Formula & Space group & System & Theory & Remark & Formation energy [eV] \\
\hline
AuCu4 & Immm & neutral Cu vacancy (next to 1 Au and 11 Cu), 35-atom cell, Cu-rich & BEEF-vdW & doubtful: it includes the strain energy of another functional's geometry & 0.82 \\
Ba2IrAgC & P4/mmm & neutral Ba vacancy, 30-atom cell, from the pure elements & r2SCAN meta-GGA & - & 2.51 \\